DFT results

Within r2SCAN+rVV10, the band of the bend of OH bonded to Si (mixed with the Si-O stretch of OH bonded to Si; the 3rd highest in wavenumber of 3 such; 2 modes per cell) at the reacting site after the step O-H* + Si(nPr)(OMe)3 → O-Si(OMe)3* + C3H8 on hydroxylated α-cristobalite SiO2(101) (single silanols, 4.9 OH/nm²) (1.6 nm² cell) (remark: the product may have lower forms) is found to have a share of the named motion in the band of 45 %.